First-principles data

Task: estimate the optB88-vdW//rev-vdW-DF2 result for the decomposition Mo(C$_{6}$H$_{6}$)$_{2}$* → Mo(C$_{6}$H$_{6}$)* + C$_{6}$H$_{6}$* on MoSi$_{2}$(110) (tetragonal, Mo/Si-terminated) (remark: this method puts whole depositions too far uphill).
Answer: reaction energy (each species adsorbed separately) -1.98 eV

Task: estimate the optB88-vdW//rev-vdW-DF2 result for the reaction Ni(acac)2* + H* → Ni(acac)* + Hacac* on Al-terminated NiAl(100) (Hacac: acetylacetone (enol), acac: acetylacetonate) (remark: this method puts whole depositions too far uphill).
Answer: reaction energy (each species adsorbed separately) 0.08 eV

Q: What does optB88-vdW//rev-vdW-DF2 give for NHN(a) → NH(a) + N(a) on the Pt(111) facet (remark: not checked against measurements)?
A: The reaction energy (each species adsorbed separately) is -0.59 eV.

Q: What does optB88-vdW//rev-vdW-DF2 give for the decomposition of chemisorbed or physisorbed CH$_{3}$C(C)CH$_{3}$ to surface-bound CH$_{3}$C(C)CH$_{2}$ and H on Al/Ru-terminated RuAl(110) (remark: not checked against measurements)?
A: The reaction energy (each species adsorbed separately) is -0.20 eV.

Q: What does rev-vdW-DF2 give for CH$_{2}$OH(a) → CH$_{2}$(a) + OH(a) on the iridium (100) surface (remark: not checked against measurements)?
A: The reaction energy (each species adsorbed separately) is -0.60 eV.

Q: What does PBE0-D3(BJ) on r2SCAN+rVV10 geometries give for the reaction Al-O + HBr → Al-Br + H-O of one molecule with one Al-O bond in non-crystalline Al$_{3}$O$_{3}$N (at one 1.74 Å bond picked for a low transition state, with the attacked Al bonded to 2 O and 2 N, and the leaving O to 3 Al at angles of 90° and 124° to the bond) (remark: the same calculation in r2SCAN+rVV10 missed its lab check on reaction energies; a learned potential made the glass; other bonds change too; the search is unsure in glasses with a metal; the molecule falls apart with no barrier; the attacked bond doesn't fully break)?
A: The reaction energy (from the free gas and the empty glass, negative if favourable) is 0.69 eV.

Task: estimate the optB88-vdW//rev-vdW-DF2 result for ZnCl$_{2}$(a) → ZnCl(a) + Cl(a) on the W(110) facet (remark: this method puts whole depositions too far uphill).
Answer: reaction energy (each species adsorbed separately) -0.80 eV

Task: estimate the ωB97M-V//r2SCAN+rVV10 with a CCSD(T) cluster correction result for the etch step (*O)SiF3 + HF(g) + NH3(g) → *OH + NH3(g) + SiF4(g) (HF breaking the last Si-O back bond, with NH3 as the proton's relay; once the site has reacted with 1 HF) on a-SiO$_{2}$ surface, OH coverage 4.1 nm⁻² (at a site where one Si atom starts bonded to F at 1.56, F at 1.57, F at 1.57, O at 1.59 Å, 1.45 nm² cell) (remark: not checked against measurements; one patch of a glass that a learned potential made; one site of one small amorphous model; the surface is metastable, as it has a lower form).
Answer: reaction energy (from the separated reactants to the separated products) 0.05 eV

Task: estimate the rev-vdW-DF2 on r2SCAN+rVV10 geometries result for the reaction Si-O + H2S → Si-SH + H-O of one molecule with one Si-O bond in fluorinated silicate glass (SiOF) containing 7 at.% F (Si$_{36}$F$_{8}$O$_{68}$ cell) (at one 1.61 Å bond picked as typical, with the attacked Si bonded to 4 O, and the leaving O to 2 Si at an angle of 168° to the bond) (remark: the same calculation in r2SCAN+rVV10 missed its lab check on reaction energies; the glass is a bond-switching model).
Answer: reaction energy (from the free gas and the empty glass, negative if favourable) 0.96 eV

Task: estimate the rev-vdW-DF2//r2SCAN+rVV10 result for the etch step (*Si)(*SiH)SiF2 + F2(g) → (*SiH)SiF3 + *SiF (F2 breaking the Si-Si back bond; once the site has reacted with 1 HF) on Si(110), with one H on each top Si atom (1.25 nm² cell) (remark: not checked against measurements).
Answer: reaction energy (from the separated reactants to the product) -8.12 eV

Task: estimate the RPBE//rev-vdW-DF2 result for Rh(CH$_{2}$CHCH$_{2}$)(CH$_{2}$CHCH)* → Rh(CH$_{2}$CHCH$_{2}$)* + CH$_{2}$CHCH* on I-precovered (3.0 nm⁻²) Al/Rh-terminated RhAl(110) (1.01 nm² cell) (remark: this method puts whole depositions too far uphill).
Answer: reaction energy (each species adsorbed separately) 0.11 eV

Task: estimate the rev-vdW-DF2//r2SCAN+rVV10 result for the ligand transfer F* + Ga(NMe2)3 → NMe2* + GaF(NMe2)2, which hands NMe2 to a top In atom (originally bonded to 3 O and 3 F) on fluorinated In$_{2}$O$_{3}$(111) surface of the bixbyite phase at a F coverage of 3.4 nm⁻² (1.78 nm² cell) (remark: not checked against measurements).
Answer: reaction energy (from the separated reactants to the separated products, in the surface's lowest form found) 0.02 eV